Computed values

formula  case  functional  remark  reverse activation barrier from the separately adsorbed products [eV]
the reaction Si2H6* → SiH3SiH2* + H* on Ru(10-15) precovered with 8.9 O per nm²  1.35 nm² cell  rev-vdW-DF2  this method missed its lab check on clean surfaces' barriers; the layer rearranges into a higher form than its reference, and a lower one may exist; an adsorbate has partly split; an adsorbed state may be short-lived; the search may have missed a lower arrangement of the layer; the barrier may be too low, as DFT didn't follow the whole path  1.29